Simulation summary

Ag1 Fe1 Ge2 O6 in C2/c
functional: r2SCAN+U shifted to the HSE06 gap
threshold energy for direct absorption of 1 per micrometer: 3.57 eV
calculated onset energy in excess of the band gap E_g: 0.07 eV
threshold energy for direct absorption of 10 per micrometer: 4.54 eV
coefficient of direct absorption for 589 nm light: 0.00 per μm
theoretical maximum power conversion efficiency of a 0.5 μm thick solar cell from direct absorption: 1.0 %